{"compound": "(1 1 0)-oriented RhPd4Ni4 surface", "space_group": "No. 139", "system": "11.2 Å thick", "method": "PET-OMat-S (machine-learned potential)", "surface energy [J/m²]": 1.59}